Computed values

Q: What does r2SCAN meta-GGA give for Mo12Al3Si (space group Pmmm)?
A: The interband ε_2 at 3 eV is 24 and the interband ε_2 at 5 eV is 14.

Q: What does r2SCAN meta-GGA give for MgAg2In2 (space group P-3m1)?
A: The interband ε_2 at 0.5 eV is 15, the interband ε_2 at 0.75 eV is 9.9, the interband ε_2 at 1 eV is 21, the interband ε_2 at 1.25 eV is 23, the interband ε_2 at 1.5 eV is 29 and the interband ε_2 at 2 eV is 41.